Computed values

tetragonal Al₂Pd₃ [I4/mmm]; PET-OMAD-S (machine-learned potential); bulk modulus B0: 159 GPa
Ba4Cu2Sb3P [Cm]; r2SCAN; cell volume per atom: 33.2 Å^3/atom
monoclinic Hf₃Sb₂Zr [C2/m]; optPBE-vdW; density of electronic states g(E) within roughly 0.4 eV on either side of the Fermi level: 0.680 states/eV per atom; mixing enthalpy with respect to I4/mmm Zr₂Sb and I4/mmm Hf₂Sb: 12.38 meV per atom
GeSi5C5Sn [P3m1], +1.6% biaxial strain in the (0001) plane, other dimensions held; r2SCAN (remark: without LO-TO splitting); highest optical phonon frequency at Γ: 859 1/cm
rhombohedral Cd₅SSeTe₃ [R3m], uniaxially strained by -1.6% along [0001]; HSE06; lattice parameter a: 4.506 Å; unit cell dimension c: 54.17 Å; calculated density: 5.523 g/cm^3; avg. NN distance rNN: 2.691 Å; shortest bond length from Se to its first coordination sphere: 2.644 Å; longest center-to-vertex distance in the Se coordination polyhedron: 2.708 Å
ZrRu2Si [Fm-3m], -1% uniaxial strain along [001]; PET-MAD-S 1.6 (machine-learned potential); strain-induced change in total energy: 2.050 meV per atom; tension-positive uniaxial stress: -4.367 GPa
orthorhombic Ge₈Pb₃Sn [Pmm2], under 1 GPa; HSE06; cell volume per atom: 27.7 Å^3/atom
cubic Co₅Nb [F-43m], under 6 GPa; r2SCAN; net magnetic moment μ: 1.24 μ_B/atom
hexagonal Mg₂O₃Zn [P-6m2]; GW (G0W0@r2SCAN); theoretical band gap Eg: 4.09 eV
AgInAt4 [I-4], +0.8% biaxial strain in the (001) plane; r2SCAN; lattice parameter a: 6.727 Å; unit cell dimension c: 12.34 Å; calculated density: 6.322 g/cm^3; avg. NN distance rNN: 2.863 Å; shortest bond length from In to its first coordination sphere: 2.850 Å; longest center-to-vertex distance in the In coordination polyhedron: 2.850 Å
cubic BeMg₃Te₄ [P-43m]; PBEsol+U+D3(BJ)-ATM; average high-frequency dielectric constant: 6.172; polarization-averaged long-wavelength refractive index: 2.484; Δn (ne − no): 0.000
trigonal GeSi₉Sn₂ [P3m1]; rev-vdW-DF2; cell volume per atom: 22.9 Å^3/atom
trigonal Hf₂Se₃Te₃Ti [P3m1], under 2 GPa; HSE06+D3(BJ); cell volume per atom: 23.7 Å^3/atom
ScPt2In [Fm-3m]; HISS; density of electronic states g(E) within roughly 0.2 eV on either side of the Fermi level: 0.315 states/eV per atom; Fermi-surface average of vF: 10.23 10⁵ m/s
rhombohedral Cu₃PtSr₂ [R-3m]; HSE06; theoretical band gap Eg: 0.00 eV
triclinic CaGa₂S₃Se [P1]; PBEsol; CBM effective mass: 0.31 mₑ
trigonal MoSe₃TeZr [P3m1]; r2SCAN+rVV10 (remark: without LO-TO splitting); highest optical phonon frequency at Γ: 327 1/cm
B2 CuSc [Pm-3m]; WC; density of electronic states g(E) within roughly 0.4 eV on either side of the Fermi level: 0.824 states/eV per atom
ZnMoO4 [P2/c], +1.5% uniaxial strain along [001]; LDA+U; theoretical Eg (direct): 2.736 eV; vs measured: unstrained ZnMoO4 (wolframite, P2/c): band gap 3.22 eV
LaO2 [C2/m]; HSE06; cell volume per atom: 15.4 Å^3/atom
trigonal AlPSeSi [P3m1]; rev-vdW-DF2; enthalpy of formation: -0.43 eV/atom
monoclinic Li₂S₃Si [Cc]; r2SCAN; cell volume per atom: 19.5 Å^3/atom
orthorhombic O₂Se [P2₁2₁2₁]; PBEsol; εs: 13.6
trigonal GeI₆ScTl [P312]; r2SCAN; cell volume per atom: 42.0 Å^3/atom
monoclinic Mo₃S₂SeTe₃ [Cm], under 2 GPa; PBEsol; theoretical Eg (direct): 0.938 eV
tetragonal F₄Tl₂V [I4/mmm], +2.4% (001) biaxial strain, out-of-plane dimension fixed; HSE06; net magnetic moment μ: 0.43 μ_B/atom
La2Pd2PSbO2 [P4mm], on the lattice of La2Pd2PAsO2; r2SCAN; softest optical mode frequency at q = 0 (negative if unstable): 58.86 1/cm
CsCuSe [Cmcm]; DD-PBE0; theoretical Eg (direct): 3.455 eV
Ba3Sr3Zn2 [Immm]; HSE06; bulk modulus B0: 14 GPa
RbAgMg2Sb2 [P4mm]; revTPSS (remark: doubtful: it includes the strain energy of another functional's geometry); mixing enthalpy with respect to P4/nmm RbMgSb and P4/nmm AgMgSb: 46.30 meV per atom
tetragonal GaNi₂Ti₃ [P4/mmm]; HSE06; bulk modulus B0: 146 GPa
Hf2TiTe6 [P-3m1], +1% biaxial strain in the (0001) plane; r2SCAN+D3(BJ); lattice parameter a: 3.948 Å; unit cell dimension c: 19.91 Å; calculated density: 7.234 g/cm^3; avg. NN distance rNN: 2.850 Å; shortest bond length from Te to its first coordination sphere: 2.798 Å; longest center-to-vertex distance in the Te coordination polyhedron: 2.877 Å